Calculated properties

Within r²SCAN, a neutral N vacancy in TiB4O2N4 (P3) is found to have a total magnetic moment change ΔM upon vacancy formation of 0.00 Bohr magnetons.
Li3SrCaPN4 (P21) was studied in HSE, where its heat of formation equals -0.90 eV atom⁻¹.
Within DD-RSH-CAM with spin-orbit coupling, CuAl2PN4 (Pmn21) is found to have a calculated DD-RSH-CAM minimum direct gap minus fundamental gap of 0.25 eV.
NbV26N27 (P-6m2) was studied in r²SCAN, where its average volume per atom equals 8.6 Å³/atom.
Within r²SCAN+rVV10, Cu6Sn4Si6P12S (I-43m) is found to have an energy relative to competing phases of 28 meV atom⁻¹.
Cd3Ga2Te2O12 (I41/acd) was studied in r²SCAN, where its shear modulus of elasticity equals 46 GPa and its modulus of elasticity equals 120 GPa.
double perovskite Ba2YBiO6 (Fm-3m) was studied in HSE, where its calculated VBM–CBM gap equals 3.86 eV.
Within HSE, europium borate (P21/m) is found to have a calculated minimum vertical gap between the valence and conduction bands of 2.82 eV.
Within r²SCAN, with faces that a learned potential relaxed and DFT didn't, La3Co4Si2B2Br (I-4m2) is found to have a nanoparticle formation energy ΔEf at a size of 5 nm, using slab models relaxed only with a machine-learned interatomic potential of -0.536 eV atom⁻¹.
Within r²SCAN+rVV10, the (2-12) surface of Hf3TiGe7TcF32 (P1) (remark: may be polar) is found to have an E_surf of 0.32 J m⁻².
delafossite silver aluminate (R-3m) was studied in HSE, where its calculated minimum vertical gap between the valence and conduction bands equals 4.16 eV.
Within r²SCAN, LiAlC (R-3m) is found to have a heat of formation of -0.23 eV atom⁻¹.
Within r²SCAN, CsOs12Si10Sb2 (P4/mmm) is found to have a shear modulus of elasticity of 72 GPa and a modulus of elasticity of 180 GPa.
LaBiAl2O6 (Cmc21) was studied in r²SCAN, where its ε∞ (r2SCAN) equals 5.03.
Within r²SCANh, Sr2MgCdAs2Se (R3m) is found to have a calculated minimum vertical gap between the valence and conduction bands of 1.89 eV, a calculated band gap including spin-orbit coupling of 1.79 eV, a ρ of 4.77 g/cm³ and an energy relative to competing phases of -3 meV atom⁻¹.
The (01-15) surface of Hf2Pt2SnGe (R3m) was studied in r²SCAN+rVV10 (remark: may be polar), where its E_surf equals 2.22 J m⁻².